DFT results

| formula | case | functional | remark | 0 K thermochemical threshold energy [eV] |
|---|---|---|---|---|
| dissociative ionization of gaseous WFCl into WCl + F⁺ + 2 e⁻ by electron impact | - | B2GP-PLYP-D3(BJ)//ωB97X-D3(BJ) | not checked against measurements; includes a large, rough spin-orbit shift; a ground state's spin is unsure | 23.52 |
| gas-phase dissociative electron attachment e⁻ + Htriaz → triaz⁻ + H | parent molecule: 1,3-diisopropyltriazene, triaz: the neutral radical of the 1,3-diisopropyltriazenido ligand | PBE0-D3(BJ)//ωB97X-D3(BJ) | not checked against measurements | 2.01 |
| the gas-phase dissociative ionization e⁻ + CrO2H2 → Cr(O)H2⁺ (rearranged) + O + 2 e⁻ | - | CCSD(T)//ωB97X-D3(BJ) | not checked against measurements; a large triples correction; spin-contaminated | 13.57 |
| electron-attachment-induced PH<sub>3</sub> loss from gas-phase Co(CO)(NO)(PH<sub>3</sub>) giving Co(CO)(NO)⁻ | - | PBE0-D3(BJ)//ωB97X-D3(BJ) | not checked against measurements | -0.34 |
| gas-phase dissociative ionization e⁻ + GeCl(OEt) → Ge(OEt) + Cl⁺ + 2 e⁻ | - | B2GP-PLYP-D3(BJ)//ωB97X-D3(BJ) | not checked against measurements | 17.17 |
| gas-phase dissociative electron attachment e⁻ + ZnMe2(NHMe2) → ZnMe(NHMe2)⁻ (as loosely held pieces) + CH3 | - | r2SCAN-D4//ωB97X-D3(BJ) | not checked against measurements | 2.35 |
| the gas-phase dissociative electron attachment e⁻ + V(NMe2)2 → V(NMe2)⁻ + NMe2 | - | ωB97M-V//ωB97X-D3(BJ) | not checked against measurements | 2.51 |
| the gas-phase dissociative ionization e⁻ + GeOF → GeO⁺ + F + 2 e⁻ | - | B2GP-PLYP-D3(BJ)//ωB97X-D3(BJ) | not checked against measurements | 13.29 |
| dissociative electron ionisation of an isolated MgF(NH<sub>2</sub>) molecule into Mg(NH<sub>2</sub>)⁺, atomic fluorine and 2 outgoing electrons | - | r2SCAN-D4//ωB97X-D3(BJ) | not checked against measurements | 13.14 |
| the gas-phase dissociative ionization e⁻ + Zr(SH)4 → Zr(SH)3⁺ + SH + 2 e⁻ | - | CCSD(T)//ωB97X-D3(BJ) | not checked against measurements | 10.84 |
| F⁻ production by DEA to gas-phase CrF<sub>3</sub> with CrF<sub>2</sub> as the neutral fragment | - | ωB97M-V//ωB97X-D3(BJ) | not checked against measurements | 1.24 |
| gas-phase dissociative electron attachment e⁻ + PH(tBu) → PH⁻ + tBu | - | B2GP-PLYP-D3(BJ)//ωB97X-D3(BJ) | not checked against measurements | 1.63 |
| gas-phase ion-pair formation e⁻ + CF2=CFCH=CH2 → CH2CHCFCF⁺ (rearranged) + F⁻ + e⁻ | parent molecule: 1,1,2-trifluoro-1,3-butadiene | ωB97M-V//ωB97X-D3(BJ) | not checked against measurements | 9.02 |
| gas-phase dissociative ionization e⁻ + GeH2Me → GeH2 + CH3⁺ + 2 e⁻ | - | PBE0-D3(BJ)//ωB97X-D3(BJ) | not checked against measurements | 12.22 |
| the gas-phase dissociative ionization e⁻ + tBuCOOH → (CH3)3CCO⁺ + OH + 2 e⁻ | parent molecule: pivalic acid | B2GP-PLYP-D3(BJ)//ωB97X-D3(BJ) | this method's mean absolute error is over its lab check's limit | 10.92 |
| dissociative ionization of gaseous SbCl<sub>4</sub> into SbCl<sub>3</sub> + Cl⁺ + 2 e⁻ by electron impact | - | ωB97M-V//ωB97X-D3(BJ) | not checked against measurements | 13.86 |